harmonic transition-state theory on RPBE//rev-vdW-DF2 predicts that (CH₃)₂NNH₂* → CH₃N(CH₂)NH₂* + H* on Mo(110) already carrying 5.3 × 10¹⁴ Br adatoms/cm² (slab area 1.12 × 10⁻¹⁴ cm² per cell) (remark: any barrier to entering the layer is left out; may be too fast, as any rise to the separated fragments isn't counted) has a log10(reaction probability per collision from the gas) at 300 °C, site blocking by the layer ignored of -13.9. harmonic transition-state theory on RPBE//rev-vdW-DF2 predicts that the reaction SiH2I2* → SiHI2* + H* on Si-terminated CoSi2(111) precovered with 2.7 Me-amd per nm² (1.49 nm² cell, Me-amd: N,N'-dimethylacetamidinate) (remark: the layer has a lower arrangement that the search missed; the barrier may be too low, as DFT didn't follow the whole path) has a log10(reaction probability per collision from the gas) at 300 °C, site blocking by the layer ignored of -17.3. harmonic transition-state theory on r2SCAN+rVV10//rev-vdW-DF2 gives the reaction CH3CH(CH3)OH* → CH3CH(CH2)OH* + H* on Ru(0001) precovered with 1.9 (Cp) per nm² (1.59 nm² cell) (remark: the same calculation in rev-vdW-DF2 missed its lab check on clean surfaces' barriers; any barrier to entering the layer is left out; may be too fast, as any rise to the separated fragments isn't counted) a log10(reaction probability per collision from the gas) at 300 °C, site blocking by the layer ignored of -1.9. harmonic transition-state theory on rev-vdW-DF2 predicts that Al(CH₃)₂Cl(ad) → Al(CH₃)₂(ad) + Cl(ad) on Al/Ni-terminated NiAl(110) precovered with 22.4 × 10¹⁴ Ni atoms/cm² (slab area 0.94 × 10⁻¹⁴ cm² per cell) (remark: this method missed its lab check on clean surfaces' barriers; the surface itself rearranges; the layer rearranges into a higher form than its reference, and a lower one may exist) has a reactive sticking coefficient at 300 °C (log10) of 0.0. harmonic transition-state theory on r2SCAN+rVV10//rev-vdW-DF2 gives the surface reaction Si₂Cl₆(a) → 2 SiCl₃(a) on Si-terminated TaSi₂ (10-12) precovered with 7.9 Cl per square nanometre (slab area 1.53 × 10⁻¹⁴ cm² per cell) (remark: the same calculation in rev-vdW-DF2 missed its lab check on clean surfaces' barriers; the barrier may be too high, as the path starts above the reactants' lowest state; the surface itself rearranges; counts from the reactant's rearranged layer; the top may be too high, as its layer is in a higher form than the reactant's; may include a further rebuilding of the surface; DFT didn't follow the whole path; may be too fast, as any rise to the separated fragments isn't counted) a log10(reaction probability per collision from the gas) at 300 °C, site blocking by the layer ignored of -28.2. harmonic transition-state theory on optB88-vdW//rev-vdW-DF2 predicts that dissociation of adsorbed Si₃H₈ into SiH₃SiH₂SiH₂* and H* on the Ru/Si-terminated (110) surface of CsCl-type RuSi at a F precoverage of 12.3 nm⁻² (slab area 0.97 × 10⁻¹⁴ cm² per cell) (remark: the same calculation in rev-vdW-DF2 missed its lab check on clean surfaces' barriers; the layer has a lower arrangement that the search missed; the surface itself rearranges; counts from the reactant's rearranged layer; may include a further rebuilding of the surface) has a log10(reaction probability per collision from the gas) at 300 °C, site blocking by the layer ignored of -0.3. harmonic transition-state theory on RPBE//rev-vdW-DF2 predicts that SiH₂Cl₂* → SiHCl₂* + H* on Si-terminated C54-TiSi₂(111) with preadsorbed CH₃ at 10.3 nm⁻² (slab area 1.36 × 10⁻¹⁴ cm² per cell) (remark: the layer has a lower arrangement that the search missed; the surface itself rearranges; counts from the reactant's rearranged layer; may include a further rebuilding of the surface; the barrier may be too low, as DFT didn't follow the whole path) has a log10(reaction probability per collision from the gas) at 300 °C, site blocking by the layer ignored of -26.0. harmonic transition-state theory on r2SCAN+rVV10//rev-vdW-DF2 predicts that Nb(CH₃)₃Cl₂* → Nb(CH₃)₂Cl₂* + CH₃* on Cl-precovered, Si-terminated NbSi₂(10-12) (7.8 Cl/nm²) (slab area 1.53 × 10⁻¹⁴ cm² per cell) (remark: the same calculation in rev-vdW-DF2 missed its lab check on clean surfaces' barriers; the layer has a lower arrangement that the search missed; the surface itself rearranges; any barrier to entering the layer is left out; DFT didn't follow the whole path; may be too fast, as any rise to the separated fragments isn't counted) has a log10(reaction probability per collision from the gas) at 300 °C, site blocking by the layer ignored of -6.3. harmonic transition-state theory on r2SCAN+rVV10//rev-vdW-DF2 gives the reaction Rh(C2H4)2(Cp)* → Rh(C2H4)(Cp)* + C2H4* on Rh(111) precovered with 7.6 CO per nm² (slab area 1.57 × 10⁻¹⁴ cm² per cell) (remark: the same calculation in rev-vdW-DF2 missed its lab check on clean surfaces' barriers; any barrier to entering the layer is left out; the slab's lower magnetic state isn't used; may be too fast, as any rise to the separated fragments isn't counted) a log10(reaction probability per collision from the gas) at 300 °C, site blocking by the layer ignored of -2.4. harmonic transition-state theory on r2SCAN+rVV10//rev-vdW-DF2 predicts that the reaction Ru(acac)2(CO)2* → Ru(acac)(CO)2* + acac* on Al-terminated RuAl(100) precovered with 1.9 acac per nm² (1.61 nm² cell, acac: acetylacetonate) (remark: the same calculation in rev-vdW-DF2 missed its lab check on clean surfaces' barriers; the barrier may be far too high, as the path may not begin at the reactant's lowest pose; any barrier to entering the layer is left out; may be too fast, as any rise to the separated fragments isn't counted) has a log10(reaction probability per collision from the gas) at 300 °C, site blocking by the layer ignored of 0.0. harmonic transition-state theory on RPBE//rev-vdW-DF2 predicts that the reaction SiCl₃N(C(CH₃)(NCH₃))(CH₃)* → Me-amd* + SiCl₃* on Ni/Si-terminated NiSi(010) (axes b < a < c) (Me-amd: N,N'-dimethylacetamidinate) (remark: may include a sideways shift of the top layer, which this method favours; the saddle is mainly another motion than the bond's breaking) has a reactive sticking coefficient at 300 °C (log10) of -20.5. harmonic transition-state theory on rev-vdW-DF2 predicts that the reaction ScCp2Cl* → ScCp2* + Cl* on Al/Sc-terminated Al3Sc(111) precovered with 10.3 H per nm² (slab area 2.03 × 10⁻¹⁴ cm² per cell) (remark: this method missed its lab check on clean surfaces' barriers; any barrier to entering the layer is left out; may be too fast, as any rise to the separated fragments isn't counted) has a log10(reaction probability per collision from the gas) at 300 °C, site blocking by the layer ignored of -0.9. harmonic transition-state theory on r2SCAN+rVV10//rev-vdW-DF2 gives the reaction RhCl(CO)₂* → Rh(CO)₂* + Cl* on Si-terminated MnP-type RhSi(011) (axes b < a < c) precovered with 12.6 H per nm² (slab area 1.58 × 10⁻¹⁴ cm² per cell) (remark: the same calculation in rev-vdW-DF2 missed its lab check on clean surfaces' barriers; the layer rearranges into a higher form than its reference, and a lower one may exist; may be too fast, as any rise to the separated fragments isn't counted) a log10(reaction probability per collision from the gas) at 300 °C, site blocking by the layer ignored of 0.0. harmonic transition-state theory on r2SCAN+rVV10//rev-vdW-DF2 gives the dissociation of adsorbed CH₃CH₂I into adsorbed CH₃CHI and H on CH₂CHCH₂-precovered Ir(111) (2.9 CH₂CHCH₂ per nm²) (slab area 1.03 × 10⁻¹⁴ cm² per cell) (remark: the same calculation in rev-vdW-DF2 missed its lab check on clean surfaces' barriers; the layer rearranges into a higher form than its reference, and a lower one may exist; any barrier to entering the layer is left out) a log10(reaction probability per collision from the gas) at 300 °C, site blocking by the layer ignored of -3.9. harmonic transition-state theory on RPBE//rev-vdW-DF2 predicts that Rh(CH₂CHCH₂)(CO)₂* → Rh(CH₂CHCH)(CO)₂* + H* on Al/Rh-terminated RhAl(110) with 5.9 preadsorbed CH₃ per nm² (slab area 1.01 × 10⁻¹⁴ cm² per cell) (remark: the barrier may be too high, as the path starts above the reactants' lowest state; the layer rearranges into a higher form than its reference, and a lower one may exist; may be too fast, as any rise to the separated fragments isn't counted) has a log10(reaction probability per collision from the gas) at 300 °C, site blocking by the layer ignored of -24.1. harmonic transition-state theory on optB88-vdW//rev-vdW-DF2 gives the dissociation of SiH₃N(CH₃)₂* into N(CH₃)₂* and SiH₃* on the Si-terminated Mo₃Si(110) slab precovered by PF₃ at 3.7 per nm² (slab area 1.35 × 10⁻¹⁴ cm² per cell) (remark: the same calculation in rev-vdW-DF2 missed its lab check on clean surfaces' barriers; may be too fast, as any rise to the separated fragments isn't counted) a log10(reaction probability per collision from the gas) at 300 °C, site blocking by the layer ignored of -5.4.